DFT results

Q: What does HSE06 at r2SCAN's lattice give for the beryllium–hydrogen complex (Be(Ga)–H(i)) in beta-Ga2O3 (No. 12) (charge +1, at a 4-fold site of Ga, C1 symmetry)?
A: The d(H–O) at the defect is 0.967 Å, the H···A distance (A = nearest acceptor faced by the defect H, here O) is 2.158 Å and the d_min(Be–O) at the defect is 1.582 Å.

Q: What does B3LYP-D4/C-PCM give for the third intermediate in the aqueous cleavage of the In-As bond of In(OH)2(H2O)-AsH2 (a cluster model of InAs) by water (helped by NH3) (3 further explicit waters, etchant at 1 mol/L, a path on which the metal first binds the new group; at this point: with the bond whole and no new group other than water on the metal)?
A: The r(In–As_leaving) is 3.078 Å.

Task: estimate the GGA-PBEsol result for bcc Mo symmetric tilt Σ9 (114)/[1-10] GB with Nb solute (one solute atom per 0.84 nm²) (remark: the same calculation in r2SCAN missed its lab check).
Answer: solute segregation energy to the lowest-energy site from a substitutional site in bulk Mo (negative if bound) -0.51 eV

Q: What does transition-state theory on rev-vdW-DF2//r2SCAN+rVV10 give for the reaction BCl3 → BCl2* + Cl* on bare Si(100), with buckled dimers (p(2×2)) (1.18 nm² cell, gas at 10 Pa) (remark: this method missed its lab check on sticking probabilities; no saddle was found)?
A: The log10 of the site-normalised forward rate (s⁻¹) at 250 °C, reverse step neglected is 4.3.

Task: estimate the harmonic transition-state theory on r2SCAN+rVV10//rev-vdW-DF2 result for the conversion of adsorbed CH3C(CH)N and adsorbed oxygen into adsorbed CH3C(C)N and adsorbed OH on Co(0001) (remark: the same calculation in rev-vdW-DF2 missed its lab check on barriers).
Answer: base-10 logarithm of the per-site forward rate constant in s⁻¹ at 200 °C and unit coverages 0.9, base-10 logarithm of the per-site forward rate constant in s⁻¹ at 300 °C and unit coverages 3.1, base-10 logarithm of the per-site forward rate constant in s⁻¹ at 400 °C and unit coverages 4.6 and log10(k_rev/s⁻¹) at 300 °C, per site at unit coverages 6.5

Task: estimate the a collision-limit estimate on CCSD(T)//PBE0-D3(BJ) with Lindemann falloff result for the gas-phase reaction Si2H6 → SiH3SiH2 + H (remark: not checked against measurements).
Answer: log10(k_max / s⁻¹) at 300 °C in 100 Pa N2, with k_max an upper bound on the rate constant -16.3

Task: estimate the r2SCAN+rVV10//rev-vdW-DF2 result for the reaction Ru(acac)2(CO)2(g) + 5 H2(g) → Ru(s) + 6 CO(g) + 6 CH4(g) (acac: acetylacetonate) (remark: this method missed its lab check, putting depositions too far uphill).
Answer: electronic energy change of the reaction, ΔE 2.22 eV, free energy change of the reaction at 200 °C, 1 bar of each gas -2.43 eV, free energy change of the reaction at 300 °C, 1 bar of each gas -3.41 eV and free energy change of the reaction at 400 °C, 1 bar of each gas -4.37 eV

Task: estimate the r²SCAN result for a native oxygen interstitial (O(i)) in α-quartz SiO2 (No. 154) (net spin 1 μB at charge -1 and 0 μB at charge -2, in a metastable form at charge -2) (remark: other motions may carry the capture; the carrier changes its orbital on the way; such barriers missed their lab check, and real ones can be far lower).
Answer: ΔEb for h⁺ capture (Marcus), initial charge state -2 0.56 eV

Q: What does GGA-PBEsol give for Rh_2/1T-HfS2 (monolayer) (lowest form found, including any reaction with the surface) (remark: the same calculation in r2SCAN+rVV10 missed its lab check; it reacts with the surface, and a lower structure may well be missing)?
A: The energy released per atom when isolated adatoms aggregate into the cluster (positive if exothermic) is 0.58 eV, the ΔE per atom relative to bulk metal is 0.64 eV and the Eb/n relative to isolated gas-phase atoms (positive = bound) is 6.03 eV.

Q: What does RPBE ΔSCF on r2SCAN+rVV10 geometries give for a surface N atom (bonded to 5 Ti, and to Ga of the adsorbate; 0.1 Å above the adsorbate-free surface's top heavy atom) beside intact adsorbed GaEt3 on clean TiN(100) surface (coverage 0.86 per nm²) (remark: its lab check passed, but had no case like this)?
A: The N 1s core-electron binding energy (CEBE) from EF on a scale anchored to one measured line is 397.17 eV and the XPS chemical shift of N 1s from the substrate component is -0.05 eV.

Task: estimate the r2SCAN+rVV10 result for wurtzite AlN doped with 25% Sc on the cation sites ((0001) film at +3% biaxial strain, one quasi-random Al36Sc12N48 cell) (remark: this method missed its lab check).
Answer: electromechanical coupling factor kt² 31.8 %

Q: What does PBEsol + non-self-consistent spin-orbit coupling on rescaled r2SCAN geometries give for a free-standing 0.63 nm diameter [110] nanowire of Ir (Fm-3m) (6 atoms per repeat, 300 K, current along the wire) (remark: not checked against measurements; the relaxation wasn't fully converged; functionals differ widely on its moments)?
A: The ballistic conductance Gb is 6.76 G₀, the area-normalized ballistic conductance is 1.68 ×10¹⁵ S/m², the conductance per unit cross section relative to bulk in the ballistic limit is 0.865 and the σ/σ_bulk (same constant τ) is 0.428.

Q: What does r2SCAN + transition-state theory with r2SCAN vibrations give for orthorhombic TiSi2 (No. 70) (stoichiometric crystal, with a the shortest axis and c the longest) (remark: this method missed its lab check on diffusion in compounds; leaves out a mechanism that could be faster; a lower path may exist)?
A: The diffusion activation energy Q of Si along [010] for net transport, not tracer diffusion, at 300 °C is 2.75 eV, the base-10 logarithm of the net-transport diffusion coefficient of silicon along [010], as distinct from its tracer value, in cm²/s at 100 °C is -37.6, the base-10 logarithm of the net-transport diffusion coefficient of silicon along [010], as distinct from its tracer value, in cm²/s at 300 °C is -24.6, the base-10 logarithm of the net-transport diffusion coefficient of silicon along [010], as distinct from its tracer value, in cm²/s at 400 °C is -21.0, the frequency factor D0 of the silicon net-transport diffusivity (not the tracer value), b-axis direction is 0.4 cm²/s and the activation volume of the non-tracer, net-transport diffusivity of Si in the [010] direction is 0.52 atomic volumes.

Q: What does HSE06 on r2SCAN geometries give for a Zn atom (bonded to 4 O; 3.24 Å from the defect) at interstitial H (charge -1; as H on metal; nearest metals Zn at 1.6 Å, Zn at 1.7 Å, Zn at 2.2 Å, Zn at 2.8 Å and Zn at 3.2 Å) in amorphous Ga-Zn oxide (Ga:Zn = 1:5) (remark: such values missed their lab check; a learned potential made the glass; usually not the lowest form at this charge; includes a lasting rearrangement of the glass)?
A: The C_Q (e²qQ/h) of ⁶⁷Zn is -10.8 MHz.

Q: What does scalar-relativistic MP2 give for the Cd–La pair (neutral atoms, isolated) (lowest electronic state found, relative to the separate atoms) (remark: not checked against measurements; less sure, as one determinant describes the pair poorly)?
A: The interaction potential at an internuclear distance of 2.2 Å is 3.216 eV.

Task: estimate the LAK on r2SCAN geometries result for a Ga atom (with a share of the trapped electrons; neighbours O at 1.89, 1.93 and 1.96 Å; nearest metal In at 2.77 Å; 1.69 Å from the defect) at an O vacancy holding one H (charge -1; as H on metal; the missing O was bonded to 3 In and 1 Ga; nearest metals Ga at 1.7 Å, In at 1.8 Å, In at 2.5 Å, Ga at 3.6 Å and Ga at 3.7 Å) in a-InGaO (In:Ga = 1:1) (remark: such values missed their lab check; a learned potential made the glass; metals trap two of the electrons, and in HSE06 such forms are almost never as stable as charge +1).
Answer: ⁷¹Ga quadrupole coupling constant (C_Q) -28.1 MHz and electric field gradient asymmetry parameter 0.11